First-principles data

formula	space group	theory	result
Sr5Cr3O12F	P21	r²SCAN+U	electrons per atom (filled shells, Cr 3d) 3.9; band centre from the valence band top (filled shells, Cr 3d) -5.01 eV; electrons per atom (filled shells, O 2p) 5.0; band centre from the valence band top (filled shells, O 2p) -3.99 eV; electrons per atom (filled shells, F 2p) 5.8; band centre from the valence band top (filled shells, F 2p) -4.70 eV
Ra₂(NO₃)(OH)₃	P-62m, hexagonal	DFT (r2SCAN)	energy of formation -1.60 eV/atom
Zr₅Sn₂Ge₂	Cmce, orthorhombic	DFT (r2SCAN)	mean Bader basin volume (Zr) 16.5 Å³; mean Bader basin volume (Sn) 31.8 Å³; mean Bader basin volume (Ge) 23.5 Å³
LiAc₃Mn₂O₉	P-3m1, trigonal	hybrid DFT (HSE06)	calculated band gap 3.74 eV
Ba₄In₂O₇	Cmcm, orthorhombic	r²SCAN+rVV10	mean electron mass 0.47 m_e
CuAu-ordered GaAs₀.₅P₀.₅	-	r²SCAN shifted to the HSE06 gap	calculated onset above band gap 0.14 eV; onset of direct absorption at 10 per μm 2.97 eV; direct absorption at 589 nm 1.6 per μm; efficiency of an ideal solar cell 0.5 μm thick by direct absorption 19.7 %
Pb₅H₂Cl₁₂	P-1, triclinic	r²SCAN+rVV10	band centre from the valence band top (filled shells, Cl 3p) -1.68 eV
YFe₂Al₁₀	Cmcm, orthorhombic	DFT (r2SCAN)	energy of formation -0.30 eV/atom
Ba₃Ru(CN)₃	P6₃/m, hexagonal	DFT (r2SCAN)	volume 21.6 Å³/atom
Ba₂CuUS₅	Cmc2₁, orthorhombic	r²SCAN+rVV10	mean Bader charge (Ba) 1.47 e; mean Bader charge (Cu) 0.50 e; mean Bader charge (U) 2.12 e; mean Bader charge (S) -1.11 e
CaPd₄Sb₂	P4₂/mnm, tetragonal	DFT (r2SCAN)	electrons per atom (filled shells, Pd 4d) 9.4; band centre from the Fermi level (filled shells, Pd 4d) -3.02 eV; electrons per atom (filled shells, Sb 5s) 1.6; band centre from the Fermi level (filled shells, Sb 5s) -10.04 eV; electrons per atom (filled shells, Sb 5p) 3.7; band centre from the Fermi level (filled shells, Sb 5p) -3.66 eV
KNaAmNbO5	P4/nmm	hybrid DFT (HSE06)	calculated band gap 3.65 eV
C12H9Cl4NO2	P-1	r²SCAN+rVV10	energy of formation -0.24 eV/atom
Na₂TlHgCl₆	R3, rhombohedral	hybrid DFT (HSE06)	sizes of the largest moments within atomic spheres (Tl) 0.26 μB
KYb(SO4)2	P-1	hybrid DFT (HSE06)	calculated band gap 4.04 eV
La₃Cr₂AmV₂O₁₂	P2, monoclinic	r²SCAN+U	nearest neighbours (V–O) 1.95 Å; nearest neighbours (Cr–O) 1.96 Å; nearest neighbours (Am–O) 2.44 Å; nearest neighbours (La–O) 2.49 Å